DFT results

[r²SCAN] Ta4Cr3 (space group P6/mmm): fractional change in magnetic moment per fractional change in volume = 17.1, bulk modulus of elasticity = 179 GPa
[r²SCAN+U] monoclinic Ag2NiPdO4 (space group P2/m): fractional change in magnetic moment per fractional change in volume = 0.02, bulk modulus of elasticity = 140 GPa
[r²SCAN] tetragonal TiNiRh4Zn2 (space group P4/mmm): fractional change in magnetic moment per fractional change in volume = 0.98, bulk modulus of elasticity = 212 GPa
[r²SCAN] hexagonal SmMn6Sn6 (space group P6/mmm) (remark: 4f moments left out): fractional change in magnetic moment per fractional change in volume = 0.65, bulk modulus of elasticity = 59.9 GPa
[r²SCAN] rhombohedral Sc3Co8Al (space group R3m): fractional change in magnetic moment per fractional change in volume = 1.24, bulk modulus of elasticity = 138 GPa
[r²SCAN] monoclinic Y2Fe2Al2C (space group C2/m): fractional change in magnetic moment per fractional change in volume = 1.10, bulk modulus of elasticity = 90.6 GPa
[r²SCAN] Zr2Fe2Ge2C (space group C2/m): fractional change in magnetic moment per fractional change in volume = 0.94, bulk modulus of elasticity = 154 GPa
[r²SCAN] Sc2CoIn (space group P4/mmm): fractional change in magnetic moment per fractional change in volume = 0.92, bulk modulus of elasticity = 84.7 GPa